Within r²SCAN, an In atom (neighbours O at 2.12, 2.17, 2.18, 2.26 and 2.31 Å; H at 1.94 Å; nearest metal Zn at 3.22 Å; 1.94 Å from the defect) at interstitial H (charge -1; as H on metal; nearest metals In at 1.9 Å, In at 2.0 Å, In at 2.9 Å, In at 3.1 Å and In at 3.3 Å) in amorphous In-Zn oxide (In:Zn = 5:1) (remark: such values missed their lab check, which had only other elements; a learned potential made the glass; usually not the lowest form at this charge; includes a lasting rearrangement of the glass) is found to have a quadrupole coupling C_Q of ¹¹⁵In of 178 MHz and a field-gradient asymmetry η of 0.56.
Within LAK on r2SCAN geometries, an In atom (bonded to 6 O; to 5 O without the defect; 3.78 Å from the defect) at an O vacancy holding two H (charge +2; as one H on metal and a hydroxyl; the missing O was bonded to 3 In and 1 Ga; nearest metals Ga at 2.0 Å, In at 2.1 Å, In at 2.2 Å, In at 2.4 Å and In at 3.6 Å) in amorphous indium gallium oxide with an atomic In:Ga ratio of 3:1 (remark: such values missed their lab check, which had only other elements; a learned potential made the glass; the sign means little, as η is near 1) is found to have a quadrupole coupling C_Q of ¹¹⁵In of -133 MHz.
Within r²SCAN, an In atom (bonded to 6 O at 2.08 to 2.51 Å) in amorphous indium zinc oxide with an atomic In:Zn ratio of 2:1 (defect-free, quenched sample 6) (remark: such values missed their lab check, which had only other elements; a learned potential made the glass) is found to have a quadrupole coupling C_Q of ¹¹⁵In of -308 MHz and a field-gradient asymmetry η of 0.29.